Simulation summary

| formula | space group | case | method | remark | result |
|---|---|---|---|---|---|
| IGZO | R3m | Ce(In) defect, ordered model, q = +1, n_def = 1×10²⁰ cm⁻³, without phonon-carrier scattering | r2SCAN + T-matrix and Boltzmann transport | this method missed its lab check on dopants that give free carriers; the defect's scattering is probably a little low; the real, disordered material conducts heat much less well | lattice thermal conductivity at 300 K (perpendicular to c) 25.0 W/(m K); lattice thermal conductivity at 300 K (along c) 16.3 W/(m K) |
| 4H-carborundum | - | Ta(i) defect, 4H phase, defects with charge +3, ignoring phonon scattering by free carriers, mean over crystal directions | r2SCAN + T-matrix and Boltzmann transport | this method missed its lab check on dopants that give free carriers; the defect's scattering is probably a little low | lattice thermal conductivity at 300 K (1e17 defects/cm³) 421 W/(m K); lattice thermal conductivity at 300 K (1e18 defects/cm³) 376 W/(m K); lattice thermal conductivity at 300 K (1e19 defects/cm³) 252 W/(m K); lattice thermal conductivity at 300 K (1e20 defects/cm³) 98.7 W/(m K) |